At the r2SCAN level, Ge(TeO3)2 (space group P21/c) shows a ρ of 5.10 g/cc, a formation energy with respect to competing phases of -13 meV atom⁻¹ and an atomisation energy per atom of 4.15 eV/atom.